[DFT-PBEsol] MgPt2Al [I4/mmm, #139]: electronic DOS in a window of about ±0.4 eV centered on the Fermi energy = 0.283 states/eV per atom
[HLE17] TiPt6Ga [P4/mmm], neutral Pt vacancy (next to 8 Pt and 4 Ti), 32-atom cell: electronic DOS in a window of about ±0.4 eV centered on the Fermi energy = 0.501 states/eV per atom
[HSEsol] Y3Mn4Sn4 [Immm, #71]: electronic DOS in a window of about ±0.4 eV centered on the Fermi energy = 0.426 states/eV per atom, spin polarisation of the electronic states near the Fermi level = -57.82 %, largest local magnetic moment (spin contribution) = 4.265 μ_B
[DFT (r2SCAN)] In3PSb2 [P-3m1], neutral P-on-Sb antisite, 24-atom cell: electronic DOS in a window of about ±0.4 eV centered on the Fermi energy = 0.427 states/eV per atom
[DFT-PBEsol] infinite-layer CaCuO2, Te incorporated on the Cu sublattice (TeCu), 1-in-8 replacement: electronic DOS in a window of about ±0.4 eV centered on the Fermi energy = 0.138 states/eV per atom
[HISS] Ba2Sr7 [P-3m1, #164], neutral vacant Ba site (VBa), periodic cell with 36 atoms: electronic DOS in a window of about ±0.4 eV centered on the Fermi energy = 1.291 states/eV per atom
[rVV10] ZrTiSe4 [P2/m, #10], Ta incorporated on the Zr sublattice (TaZr), 1-in-4 replacement: electronic DOS in a window of about ±0.4 eV centered on the Fermi energy = 0.416 states/eV per atom
[r2SCAN+SOC] Y3Zn2Al3 [Cmcm, #63], neutral Y self-interstitial (Y_i), periodic cell with 48 atoms: electronic DOS in a window of about ±0.4 eV centered on the Fermi energy = 0.598 states/eV per atom